Simulation summary

According to ωB97M-V//ωB97X-D3(BJ), the gas-phase dissociative ionization e⁻ + RhF(CO)2 → Rh(CO)2 + F⁺ + 2 e⁻ (remark: not checked against measurements) has a thermochemical threshold energy at 0 K of 21.82 eV. At the RPBE//rev-vdW-DF2 level, the reaction CH3C* + O* → CH2C* + OH* on the Ir(211) surface shows an activation barrier from the separately adsorbed reactants of 1.64 eV. At the LC-ωPBE-D3(BJ)/SMD//B3LYP-D4 level, the wet-etch step in which H2SO4 in water breaks the Si-O bond of the SiO2 cluster model Si(OSiH3)F2-OSiH3 (with 3 extra water molecules treated explicitly, 1 mol L⁻¹ preassembled etchant, via an associative pathway) (remark: this method missed its lab check; in ωB97M-V/SMD it lies below a neighboring minimum, so is no barrier from that side) shows a Gibbs energy of the second transition state relative to the separated reactants (H transfer, 25 °C) of 66.2 kJ/mol and a Gibbs energy of the third transition state relative to the separated reactants (Si-O breaks and H transfer, 25 °C) of 67.9 kJ/mol. According to RPBE on rescaled PBEsol geometries, the (111) surface plane of copper (Cu) (Fm-3m) (assuming the surface does not reconstruct) (remark: not checked against measurements) has a surface energy of 1.09 J/m2. Measurements on Cu (Fm-3m) find a mean surface energy of 1.7 J/m² (solid-vapor). At the RPBE level, Si_Mo-V_Mo pair in trimolybdenum silicide (Mo3Si) (Pm-3n) (remark: not checked against measurements) shows a binding energy (positive if they attract) (Mo vacancy and Si on Mo's site) of 0.14 eV. At the HSE06 level, substitutional hydrogen on the fluorine site in rhombohedral aluminium trifluoride shows a distance from the H atom to its nearest neighbour, F (charge +2) of 1.08 Å and a displacement of the H atom from the lattice site (charge +2) of 3.90 Å. According to DD-PBE0, interstitial H in amorphous Ga-Zn-O with an Ga/Zn atomic ratio of 5/1 (sample #3, 174 atoms) (remark: a learned potential made the glass; not checked against measurements) has a transition level below conduction band (+1/-1, between each charge's most stable site, counting only the hydride at -1) of 0.33 eV and a transition level below conduction band (+1/-1, between each charge's most stable site) of 0.33 eV. At the PBE0-D3(BJ) on r2SCAN+rVV10 geometries level, the reaction Si-N + H2S → Si-SH + H-N of one molecule with one Si-N bond in amorphous Si3N4 (at one 1.78 Å bond picked for a low transition state, with the attacked Si bonded to 4 N, and the leaving N to 3 Si at angles of 116° and 125° to the bond) (remark: a learned potential made the glass) shows a theoretical gap of the cell at Γ (before the molecule comes) of 4.89 eV. At the r2SCAN + a Boltzmann size-effect model level, MgZn2-type LuOs2 ((11-20) single crystal, transport along [0001], fully diffuse surface scattering (p = 0)) (remark: not checked against measurements; its bulk resistivity comes from a calculation that missed its lab check; the mean free path is too short for Boltzmann transport to be reliable) shows a square-wire resistivity at 295 K (5 nm wide) of 54.7 μΩ cm, a square-wire resistivity at 295 K (10 nm wide) of 51.3 μΩ cm and a square-wire resistivity at 295 K (20 nm wide) of 49.6 μΩ cm. According to transition-state theory on ωB97M-V//r2SCAN+rVV10, the reaction O-H* + Hf(MeCp)2Me(OMe) → O-Hf(MeCp)2(OMe)* + CH4 (Hf(MeCp)2Me(OMe) = methoxo(methyl)bis(methylcyclopentadienyl)hafnium) at a full inhibitor layer of acetic acid (bound by AcOH + OH* → C2H3O2* + H2O; 3.4 per nm²) on a-SiO2 with a surface OH coverage of 4.1 per nm² (10 Pa gas pressure, 1.45 nm² cell) (remark: not checked against measurements; one patch of a glass that a learned potential made; the slab has a lower form; with estimated vibrations) has a Arrhenius activation energy of the reaction from the adsorbed state (250 °C) of 1.75 eV, a log10 of the rate constant of the reaction from the adsorbed state in s⁻¹ (250 °C) of -5.4 and a log10 of the reaction probability per collision (250 °C) of -15.8. According to DD-PBE0 on HSE06 geometries, a hafnium–oxygen divacancy in ordered Hf0.5Zr0.5O2 (Pc) (polar orthorhombic phase, Hf and Zr in alternate (001) planes, charge -1, spin 1/2, on the O site with 2 Hf and 1 Zr at a mean 2.11 Å, about C1 symmetry, nucleus: Zr with 7 O at 2.10 to 2.25 Å, 2.1 Å from the atom with the most spin) (remark: this charge is never the stable one; the isotropic part lacks core polarization) has an axial ⁹¹Zr hyperfine coupling b (A∥ = a + 2b) of -0.83 MHz. According to HSE06 (partly with r2SCAN force constants) + T-matrix and Boltzmann transport, substitutional hafnium on the indium site in zinc-blende indium monophosphide (charge state +1, free-carrier scattering neglected, defect concentration 1 × 10²⁰ cm⁻³) (remark: the same calculation in r2SCAN missed its lab check on dopants that give free carriers) has a mean phonon-defect scattering rate from the mass change alone (0.5 THz) of 0.015 ns⁻¹, a mean phonon-defect scattering rate from the mass change alone (1 THz) of 0.42 ns⁻¹, a mean phonon-defect scattering rate from the mass change alone (1.5 THz) of 8.0 ns⁻¹, a mean phonon-defect scattering rate from the mass change alone (2 THz) of 23 ns⁻¹ and a mean phonon-defect scattering rate from the mass change alone (3 THz) of 11 ns⁻¹. At the LAK ΔSCF on r2SCAN geometries level, an added Cl atom (bonded to 2 W at 2.44 to 2.50 Å and 1 Zr at 2.49 Å; 1.5 Å into the orthorhombic Hf0.5Zr0.5O2 from the electrode's outer plane that the polarization points towards) at Cl on O's site (1.5 Å into the orthorhombic Hf0.5Zr0.5O2 from the electrode's outer plane that the polarization points towards) in a stack of orthorhombic Hf0.5Zr0.5O2 between W(001) electrodes with 6.0 more O per nm² (remark: atoms' shifts narrowly missed their lab check; one small model of the interface; the stack has a lower, rebuilt form; includes a wider rearrangement of the stack; the oxide's binding energies are probably too high) shows a core-level Cl 2p3/2 binding energy (from the Fermi level, calibrated to one measured line) of 199.67 eV. At the HSE06 ΔSCF on r2SCAN+rVV10 geometries level, a surface Ga atom (bonded to 3 As, and to Cl of the adsorbate; 0.3 Å below the adsorbate-free surface's top heavy atom) beside the adsorbed product of the step HfCl4 → HfCl3* + Cl* on GaAs(110) (clean surface) (adsorbed at an areal density of 0.74/nm²) (remark: its lab check passed, but had no case like this; the product may have lower forms) shows a core-level Ga 2p3/2 binding-energy shift (relative to the substrate's own line) of 0.15 eV. At the ωB97M-V//ωB97X-D3(BJ) level, the gas-phase dissociative electron attachment e⁻ + GeCl2(NEtMe) → GeCl2 + NEtMe⁻ (remark: not checked against measurements) shows a thermochemical threshold energy at 0 K of 0.56 eV. According to r2SCAN, an O atom (bonded to 1 In, 1 Ga and 1 Zn; 2.42 Å from the defect) at interstitial H (charge +1; as a hydroxyl; nearest metals Ga at 2.6 Å, In at 2.6 Å, Zn at 2.6 Å, Zn at 2.9 Å and Ga at 3.2 Å) in non-crystalline InGaZnO4 (remark: not checked against measurements; a learned potential made the glass; includes a lasting rearrangement of the glass; without the cell's charged background, about 0.2 eV higher per unit of positive charge; with the core hole its sign may differ) has an initial-state O 1s binding-energy shift (relative to its element's mean in the defect-free film) of -0.21 eV and an initial-state O 1s binding-energy shift (relative to the same atom without the defect) of -0.09 eV. According to rev-vdW-DF2, the band of the Al-N stretch of NH2 bonded to Al (mixed with the motion of the slab's own bonds; one mode per cell) at the reacting site after the step N-H* + SiMe3(NMe2) → N-SiMe3* + HNMe2 on AlN(10-10) with all Al on-top sites singly occupied by NH2 and all N on-top sites by H (lateral cell size 0.9 nm²) (remark: not checked against measurements; the product may have lower forms) has an infrared intensity (per cell, field normal to the surface) of 19 km/mol. According to r2SCAN + Landauer transport, the CsCl-type NiAl(110) / C11b WSi2(110) junction (stacking from bottom to top, 8:5 coincidence cell, strain ≤ 1.6%, close-packed rows rotated by 24° from one crystal to the next) (remark: this method missed its lab check on sharp joins of pure metals; an idealized interface; sensitive to the cell, as the crystal has few channels) has a specific resistance of 9.47 fΩ m², a mean electron reflection probability (incident from the lower NiAl) of 93.0 %, a mean electron reflection probability (incident from the upper WSi2) of 45.2 % and a Landauer conductance per area of 0.07298 ×10¹⁵ S/m². According to BEEF-vdW on rescaled rev-vdW-DF2 geometries, Si-terminated IrSi(011) with one Ir atom 0.6 Å below the surface replaced by In (cell edges b₀ < a₀ < c₀, In sits off the site in the optimized structure) (remark: the same calculation in rev-vdW-DF2 missed its lab check on pure metals; reference state: a whole plane shifted sideways, so it may depend on the slab's size) has a segregation energy (from the like site 3.5 Å deep, negative if this site is favored) of -1.48 eV. At the HISS level, a substitutional osmium impurity in diamond (carbon) (total spin moment of 0 μB in the 0 charge state and 1 μB in the -1 charge state) (remark: such barriers missed their lab check, and real ones can be far lower) shows a Marcus capture barrier (electron capture at charge 0) of 0.02 eV. At the HSE06 level, an O vacancy near the interface of amorphous Al2O3 on β-Ga2O3(-201) (1.4 Å into the amorphous Al2O3 from interface 1, total charge +1, reaction: H in the O vacancy → the vacancy + H on a nearby anion) (remark: one path at one site in one model; not checked against measurements) shows a forward barrier of 2.84 eV. According to transition-state theory on RPBE, an isolated Cu adatom on strained Co(0001) (in-plane εxx = εyy = −3%) (remark: not checked against measurements; only a scale, as the barrier is under 3 kT) has a rate per path of hopping in the easiest direction (25 °C) of 2.4e+11 s⁻¹, a rate per path of hopping in the easiest direction (100 °C) of 3.5e+11 s⁻¹, a rate per path of hopping in the easiest direction (250 °C) of 5.4e+11 s⁻¹ and a rate per path of hopping in the easiest direction (400 °C) of 6.8e+11 s⁻¹. According to r2SCAN+rVV10//rev-vdW-DF2, the conversion of adsorbed TaF5 and adsorbed SiH3 into adsorbed TaF4 and adsorbed SiH3F on Si-terminated TaSi2(10-12) (remark: this method puts whole depositions too far uphill) has a reaction energy (each species adsorbed separately) of -0.41 eV. At the r2SCAN level, an O atom (bonded to 3 In and 1 Ga; to 2 In and 1 Ga without the defect; 2.70 Å from the defect) at an O vacancy (charge +2; the missing O was bonded to 3 In and 1 Ga; nearest metals In at 2.3 Å, In at 2.3 Å, Ga at 2.5 Å, In at 2.6 Å and In at 3.4 Å) in amorphous In-Ga-Zn-O (In:Ga:Zn = 5:1:3) (remark: not checked against measurements; a learned potential made the glass; without the cell's charged background, about 0.2 eV higher per unit of positive charge; with the core hole its sign may differ) shows an initial-state O 1s binding-energy shift (relative to its element's mean in the defect-free film) of 0.22 eV and an initial-state O 1s binding-energy shift (relative to the same atom without the defect) of 0.27 eV.